Calculated properties

intermetallic YHfNi in P4/nmm, point defect V_Y[0], 24-atom cell, from the pure elements by PBEsol -> formation energy 3.1 eV
Sc5GeS5 in C2/m, Cl substituting for S (site 2 of 3), 1 in 20 by HSE12s -> density of states within about 0.4 eV of the Fermi level 0.209 states/eV per atom
Ga2In4AsSb5 in P3m1, point defect Hg_In (site 2 of 4), 1 in 12 by MACE-MPA-0 (machine-learned potential) -> substitution energy 0.5 eV
beta-wolfram, point defect Pd_W (12-fold site), 1 in 32 by HSE06 (remark: doubtful: it includes the strain energy of another functional's geometry) -> substitution energy 0.5 eV
CoPt2Cu4 in P1 by EAM (force field) -> volume 12 Å³ per atom
Ti8PdNi3 in P4/mmm, neutral Ni vacancy (site 2 of 2), 48-atom cell by PBEsol -> density of states within about 0.4 eV of the Fermi level 0.885 states/eV per atom
HgGeSb2 in I-42d by HSE06 -> theoretical gap between filled and empty levels 0.088 eV
aluminium in I4/mmm by WC -> density of states within about 0.4 eV of the Fermi level 0.388 states/eV per atom
Ga3InP3As in R3m, point defect Si_As, 1 in 4 by MACE-MPA-0 (machine-learned potential) -> substitution energy 1.1 eV
copper indium chromium sulfide CuInCr4S8 in F-43m, point defect P_S (next to 3 Cr and 1 In), 1 in 16 by PBEsol (remark: doubtful: the moment doesn't fit the electron count, so bands are partly filled on this k-mesh) -> density of states within about 0.4 eV of the Fermi level 0.256 states/eV per atom, spin polarisation near the Fermi level 72.17 %, net spin moment of the cell 22.76 μB, largest spin moment on one atom 2.737 μB
intermetallic BaNiGa2 (001) surface in Cmcm, 7.1 Å film by r2SCAN -> density of states within about 0.2 eV of the Fermi level 0.565 states/eV per atom
TaNb5As2P4 in P1, neutral P vacancy (site 3 of 4), 48-atom cell, from the pure elements by r2SCAN+SOC (remark: doubtful: it includes the strain energy of another functional's geometry) -> formation energy 4.5 eV